Simulation summary

Calculations on the etch reaction GaF3(s) + 3 Hacnac(g) → Ga(acnac)3(g) + 3 HF(g) (acnac = 4-iminopent-2-en-2-olate) of crystalline GaF3 [R-3c] with r²SCAN+rVV10 yield an overall reaction energy per atom removed of 2.12 eV.